formula; symmetry; functional; largest local moment [Bohr magnetons]; spontaneous magnetization [T]; magnitude of the spin polarization at the Fermi level [%]; magnetic energy difference ΔE = E_other − EFM (lowest-energy other order) [meV per magnetic atom]
intermetallic Li3Mn3Sn2; P-3m1; DFT (r2SCAN); 4.07; 0.00; 0.00; -76